Task: estimate the DFT-r2SCAN result for monoclinic Hf2Zr4In3C3 in C2/c, no. 15.
Answer: mean Bader basin volume (Hf) 14.6 Å³, mean Bader basin volume (Zr) 14.5 Å³, mean Bader basin volume (In) 28.8 Å³ and mean Bader basin volume (C) 14.7 Å³

Q: What does DFT-r2SCAN give for monoclinic TaO2 in P21/c, no. 14?
A: The mean Bader basin volume (Ta) is 10.3 Å³ and the mean Bader basin volume (O) is 12.3 Å³.

Task: estimate the DFT-r2SCAN result for tetragonal MgHf2Zr in P4mm, no. 99.
Answer: mean Bader basin volume (Mg) 9.8 Å³, mean Bader basin volume (Hf) 25.7 Å³ and mean Bader basin volume (Zr) 29.0 Å³

Task: estimate the DFT-r2SCAN result for tetragonal Pd2CuBi in P4/mmm, no. 123.
Answer: mean Bader basin volume (Pd) 17.5 Å³, mean Bader basin volume (Cu) 12.3 Å³ and mean Bader basin volume (Bi) 20.8 Å³

Q: What does DFT-r2SCAN give for monoclinic Hf4Ti2In3N3 in C2/c, no. 15?
A: The mean Bader basin volume (Hf) is 14.4 Å³, the mean Bader basin volume (Ti) is 10.9 Å³, the mean Bader basin volume (In) is 25.3 Å³ and the mean Bader basin volume (N) is 12.0 Å³.

Task: estimate the DFT-r2SCAN result for orthorhombic Ag3ZnAl2 in Imma, no. 74.
Answer: mean Bader basin volume (Ag) 19.4 Å³, mean Bader basin volume (Zn) 14.0 Å³ and mean Bader basin volume (Al) 12.0 Å³

Task: estimate the DFT-r2SCAN result for triclinic K2SrF6 in P-1, no. 2.
Answer: mean Bader basin volume (K) 18.5 Å³, mean Bader basin volume (Sr) 17.0 Å³ and mean Bader basin volume (F) 15.4 Å³

Task: estimate the DFT-r2SCAN result for tetragonal YPt5Sb in P4/mmm, no. 123.
Answer: mean Bader basin volume (Y) 12.1 Å³, mean Bader basin volume (Pt) 19.7 Å³ and mean Bader basin volume (Sb) 16.2 Å³